* bare (0001)-oriented cobalt surface, surface Co atom (bonded to 9 Co, and to W of the adsorbate; 0.1 Å below the adsorbate-free surface's top heavy atom) beside intact adsorbed WCl5, coverage 1.19 per nm²: r²SCAN ΔSCF on r²SCAN+rVV10 geometries (remark: its lab check passed, but had no case like this; about the mean of a spin-split line) Co 2p3/2 core-level shift with respect to the substrate line 0.02 eV, Co 2p3/2 core-level shift excluding final-state screening, relative to the same line of the substrate 0.03 eV, Co 2p3/2 final-state shift vs. the substrate line -0.01 eV